Simulation summary

Zr₃RuLiZn [I4/mmm, No. 139] by GGA-PBEsol -> E_f -0.2 eV per atom